Crystal  Symmetry  System  Method  ⁶⁹Ga quadrupolar coupling constant C_Q [MHz]  ∫(ρ↑ − ρ↓) dV over the atom's Voronoi cell [electrons]
wurtzite GaN  P63mc  Mg on Ga's site next to Mn on Ga's site, charge -1, spin 2, about Cs symmetry, nucleus: Ga with 4 N at 1.92 to 1.95 Å, 3.21 Å from the atom with the most spin, mean of 2 alike  PBEsol on HSE06 geometries  -3.81  0.016